First-principles data

We ran r2SCAN+rVV10 on the reaction HfCp(NMe2)3 → Hf(C5H5)(NMe2)2* + NMe2* (HfCp(NMe2)3 = (cyclopentadienyl)tris(dimethylamido)hafnium) at a full inhibitor layer of (dimethylamino)dimethyl(octyl)silane (bound by SiMe2(nOct)(NMe2) → SiC12H28N* + ½ H2; 1.3 per nm²) on Cu (111), bare (1.48 nm² cell) (remark: an unconfirmed saddle) and found that its atoms-in-molecules (AIM) charge of the reacting Cu atom at the transition state is 0.01 e, its atoms-in-molecules (AIM) charge of the reacting Hf atom at the transition state is 2.30 e and its atoms-in-molecules (AIM) charge of the reacting N atom at the transition state is -1.12 e.